Computed values

When RbCr5Te6Se2 (space group C2/m, monoclinic) is calculated with r2SCAN meta-GGA, the maximum eigenvalue of the hole effective-mass tensor is 1.06 m0, the hole density-of-states effective mass is 0.90 m0, the vertical energy spacing from the valence band edge to the next band below is 0.02 eV and the minimum energy spacing between the highest and second-highest valence bands near the band edge is 0.00 eV. When Tl2CdSnTe4 (space group I-42m) is calculated with r2SCAN+rVV10, the maximum eigenvalue of the hole effective-mass tensor is 1.35 m0, the hole density-of-states effective mass is 0.49 m0, the vertical energy spacing from the valence band edge to the next band below is 0.63 eV and the minimum energy spacing between the highest and second-highest valence bands near the band edge is 0.54 eV. When LuTaO4 (space group P21, monoclinic) is calculated with r2SCAN meta-GGA, the maximum eigenvalue of the hole effective-mass tensor is 4.46 m0, the hole density-of-states effective mass is 4.30 m0, the vertical energy spacing from the valence band edge to the next band below is 0.39 eV and the minimum energy spacing between the highest and second-highest valence bands near the band edge is 0.14 eV. When MoSI (space group F-43m, cubic) is calculated with r2SCAN+rVV10, the maximum eigenvalue of the hole effective-mass tensor is 5.69 m0, the hole density-of-states effective mass is 9.79 m0, the vertical energy spacing from the valence band edge to the next band below is 0.00 eV and the minimum energy spacing between the highest and second-highest valence bands near the band edge is 0.00 eV.